{"formula": "aluminium arsenide", "case": "O at an interstitial site, charge state q = 0", "xc": "PBEsol", "remark": "from a small supercell, whose images affect the defect strongly", "nearest-neighbor O–Al distance [Å]": 1.71, "nearest-neighbor O–As distance [Å]": 1.79, "distance between O and its 2nd closest neighboring As atom [Å]": 2.96, "distance between O and its 2nd closest neighboring Al atom [Å]": 2.96, "O–Al distance (3rd nearest Al atom) [Å]": 3.11}